First-principles data

According to r²SCAN + SOC, orthorhombic Ru2Si3 (remark: The undoped crystal's own electrons and holes change the coefficient by 10 μV/K or more up to 10¹⁸ per cm³ at 900 K, and the second set's often at heavier doping and lower temperature too. Those values hang on the gap, and on giving electrons and holes the same relaxation time. HSE06 gives these bands a gap of 1.08 eV) has a undoped Seebeck coefficient (c, 300 K) of -87 μV/K. According to HSE06 + SOC, monoclinic Bi2Te3 (C2/m) has a undoped Seebeck coefficient (third, 900 K) of 27 μV/K. At the HSE06 + SOC level, rhombohedral CaMgTe2 (R-3m) shows a undoped Seebeck coefficient (a, 900 K) of -313 μV/K and a undoped Seebeck coefficient (c, 900 K) of -459 μV/K. According to r²SCAN + SOC, monoclinic Ca4SiN4 (P21/c) (remark: The holes are so heavy that they may hop rather than move in bands, which the calculation assumes) has a undoped Seebeck coefficient (best conducting, 900 K) of -944 μV/K, a undoped Seebeck coefficient (second, 900 K) of -974 μV/K and a undoped Seebeck coefficient (third, 900 K) of -926 μV/K. At the r²SCAN + SOC level, orthorhombic Ba2Ge (Pnma) (remark: The undoped crystal's own electrons and holes change the coefficient by 10 μV/K or more up to 10¹⁸ per cm³ at 300 K, up to 10¹⁹ at 600 K and up to 10²⁰ at 900 K, and the second set's often at heavier doping and lower temperature too. Those values, of which some even have their sign reversed, hang on the gap, and on giving electrons and holes the same relaxation time. r2SCAN usually makes a gap too narrow. HSE06 gives these bands a gap of 0.33 eV) shows a undoped Seebeck coefficient (900 K) of -36 μV/K. At the HSE06 + SOC level, tetragonal BeP2 (P41212) shows a undoped Seebeck coefficient (900 K) of -46 μV/K. At the HSE06 + SOC level, tetragonal ordered CdSn0.5Si0.5As2 (I-42m) shows a undoped Seebeck coefficient (a, 300 K) of -129 μV/K, a undoped Seebeck coefficient (a, 600 K) of -108 μV/K, a undoped Seebeck coefficient (a, 900 K) of -101 μV/K, a undoped Seebeck coefficient (c, 300 K) of -133 μV/K, a undoped Seebeck coefficient (c, 600 K) of -100 μV/K and a undoped Seebeck coefficient (c, 900 K) of -86 μV/K. According to HSE06 + SOC, monoclinic SnNS (P21/c) has a undoped Seebeck coefficient (best conducting, 900 K) of -68 μV/K. At the r²SCAN + SOC level, beta-GaS shows a undoped Seebeck coefficient (a, 900 K) of -833 μV/K and a undoped Seebeck coefficient (c, 900 K) of 804 μV/K. At the HSE06 + SOC level, hexagonal Nb4AlC3 (P63/mmc) shows a undoped Seebeck coefficient (c, 300 K) of -22 μV/K, a undoped Seebeck coefficient (c, 600 K) of -40 μV/K and a undoped Seebeck coefficient (c, 900 K) of -55 μV/K. According to r²SCAN + SOC, orthorhombic K2CuVSe4 (Fddd) (remark: The undoped crystal's own electrons and holes change the coefficient by 10 μV/K or more up to 10¹⁸ per cm³ at 900 K, and the second set's often at heavier doping and lower temperature too. Those values hang on the gap, and on giving electrons and holes the same relaxation time. r2SCAN usually makes a gap too narrow) has a undoped Seebeck coefficient (b, 600 K) of 6 μV/K and a undoped Seebeck coefficient (b, 900 K) of 8 μV/K. At the r²SCAN + SOC level, orthorhombic Sr2MgBi2 (Cmc21) (remark: The undoped crystal's own electrons and holes change the coefficient by 10 μV/K or more up to 10¹⁸ per cm³ at 600 K and up to 10¹⁹ at 900 K, and the second set's often at heavier doping and lower temperature too. Those values hang on the gap, and on giving electrons and holes the same relaxation time. r2SCAN usually makes a gap too narrow. HSE06 gives these bands a gap of 0.47 eV) shows a undoped Seebeck coefficient (300 K) of -218 μV/K. At the r²SCAN + SOC level, orthorhombic TaNiTe5 (Cmcm) (remark: The undoped crystal's own electrons and holes change the coefficient by 10 μV/K or more up to 10²¹ per cm³ at 300 K, up to 10²¹ at 600 K and up to 10²¹ at 900 K, and the second set's often at heavier doping and lower temperature too. Those values, of which some even have their sign reversed, hang on the overlap, and on giving electrons and holes the same relaxation time. r2SCAN can close a real gap. HSE06 gives these bands no gap) shows a undoped Seebeck coefficient (c, 300 K) of -13 μV/K, a undoped Seebeck coefficient (c, 600 K) of -24 μV/K and a undoped Seebeck coefficient (c, 900 K) of -38 μV/K. According to HSE06 + SOC, LiLaGe2 (Pnma) has a undoped Seebeck coefficient (b, 900 K) of 4 μV/K. At the r²SCAN + SOC level, orthorhombic C8H6CdCl2N4 (Cmcm) shows a undoped Seebeck coefficient (a, 900 K) of 1014 μV/K, a undoped Seebeck coefficient (b, 900 K) of 932 μV/K and a undoped Seebeck coefficient (c, 900 K) of -755 μV/K. At the r²SCAN + SOC level, Bi2Ge3Te6 (R-3m) (remark: The undoped crystal's own electrons and holes change the coefficient by 10 μV/K or more up to 10¹⁸ per cm³ at 300 K, up to 10²⁰ at 600 K and up to 10²⁰ at 900 K, and the second set's often at heavier doping and lower temperature too. Those values hang on the gap, and on giving electrons and holes the same relaxation time. r2SCAN usually makes a gap too narrow. HSE06 gives these bands a gap of 0.19 eV) shows a undoped Seebeck coefficient (a, 600 K) of 100 μV/K, a undoped Seebeck coefficient (a, 900 K) of 70 μV/K, a undoped Seebeck coefficient (c, 300 K) of 501 μV/K, a undoped Seebeck coefficient (c, 600 K) of 410 μV/K and a undoped Seebeck coefficient (c, 900 K) of 299 μV/K. According to HSE06 + SOC, rhombohedral Sb2Se3 has a undoped Seebeck coefficient (900 K) of 1 μV/K. At the r²SCAN + SOC level, monoclinic Cu2ZrSeS2 (C2/m) (remark: The undoped crystal's own electrons and holes change the coefficient by 10 μV/K or more up to 10¹⁸ per cm³ at 600 K and up to 10¹⁹ at 900 K, and the second set's often at heavier doping and lower temperature too. Those values hang on the gap, and on giving electrons and holes the same relaxation time. r2SCAN usually makes a gap too narrow. HSE06 gives these bands a gap of 1.23 eV) shows a undoped Seebeck coefficient (third, 300 K) of 405 μV/K. At the HSE06 + SOC level, triclinic SrLaTa2O3N3 (P1) shows a undoped Seebeck coefficient (900 K) of -415 μV/K. At the HSE06 + SOC level, tetragonal Y2Cu2O2TeSe (P4mm) shows a undoped Seebeck coefficient (900 K) of -172 μV/K. At the r²SCAN + SOC level, trigonal Ge2As2Se5 (P-3m1) (remark: The undoped crystal's own electrons and holes change the coefficient by 10 μV/K or more up to 10¹⁹ per cm³ at 600 K and up to 10¹⁹ at 900 K, and the second set's often at heavier doping and lower temperature too. Those values hang on the gap, and on giving electrons and holes the same relaxation time. r2SCAN usually makes a gap too narrow. HSE06 gives these bands a gap of 0.70 eV) shows a undoped Seebeck coefficient (600 K) of 11 μV/K and a undoped Seebeck coefficient (900 K) of -2 μV/K. At the HSE06 + SOC level, rhombohedral BiScTe3 (R3m) shows a undoped Seebeck coefficient (300 K) of -5 μV/K and a undoped Seebeck coefficient (600 K) of 4 μV/K. According to HSE06 + SOC, CuInSe2 (P-4m2) has a undoped Seebeck coefficient (a, 600 K) of -398 μV/K, a undoped Seebeck coefficient (a, 900 K) of -254 μV/K, a undoped Seebeck coefficient (c, 600 K) of -408 μV/K and a undoped Seebeck coefficient (c, 900 K) of -264 μV/K. According to HSE06 + SOC, SC16 GaAs has a undoped Seebeck coefficient (300 K) of -74 μV/K, a undoped Seebeck coefficient (600 K) of -71 μV/K and a undoped Seebeck coefficient (900 K) of -69 μV/K. At the r²SCAN + SOC level, orthorhombic Sr3Al2Ge2 (Immm) (remark: The undoped crystal's own electrons and holes change the coefficient by 10 μV/K or more up to 10²¹ per cm³ at 300 K, up to 10²¹ at 600 K and up to 10²¹ at 900 K, and the second set's often at heavier doping and lower temperature too. Those values, of which some even have their sign reversed, hang on the overlap, and on giving electrons and holes the same relaxation time. r2SCAN can close a real gap. HSE06 gives these bands no gap) shows a undoped Seebeck coefficient (c, 300 K) of -8 μV/K. At the HSE06 + SOC level, orthorhombic ordered GeSe0.5S0.5 (Pmc21) shows a undoped Seebeck coefficient (a, 900 K) of 54 μV/K. At the HSE06 + SOC level, BaMg3Sn2 (C2/m) shows a undoped Seebeck coefficient (third, 300 K) of 8 μV/K and a undoped Seebeck coefficient (third, 600 K) of 3 μV/K. According to r²SCAN + SOC, Ba5In4Te4S7 (Imm2) has a undoped Seebeck coefficient (b, 900 K) of -948 μV/K and a undoped Seebeck coefficient (c, 900 K) of 177 μV/K. According to r²SCAN + SOC, hexagonal CaAuSb (P63mc) (remark: The undoped crystal's own electrons and holes change the coefficient by 10 μV/K or more up to 10²⁰ per cm³ at 300 K, up to 10²⁰ at 600 K and up to 10²⁰ at 900 K, and the second set's often at heavier doping and lower temperature too. Those values, of which some even have their sign reversed, hang on the overlap, and on giving electrons and holes the same relaxation time. r2SCAN can close a real gap) has a undoped Seebeck coefficient (c, 600 K) of 26 μV/K and a undoped Seebeck coefficient (c, 900 K) of -19 μV/K. According to r²SCAN + SOC, orthorhombic CaBi2O5 (Cmcm) (remark: The undoped crystal's own electrons and holes change the coefficient by 10 μV/K or more up to 10²¹ per cm³ at 300 K, up to 10²¹ at 600 K and up to 10²¹ at 900 K, and the second set's often at heavier doping and lower temperature too. Those values, of which some even have their sign reversed, hang on the overlap, and on giving electrons and holes the same relaxation time. r2SCAN can close a real gap. HSE06 gives these bands no gap) has a undoped Seebeck coefficient (c, 300 K) of -5 μV/K. At the r²SCAN + SOC level, hexagonal Y3CuGeS7 (P63) shows a undoped Seebeck coefficient (900 K) of -696 μV/K. According to r²SCAN + SOC, tetragonal BaAgSF (P4/nmm) has a undoped Seebeck coefficient (a, 900 K) of -343 μV/K and a undoped Seebeck coefficient (c, 900 K) of -1118 μV/K.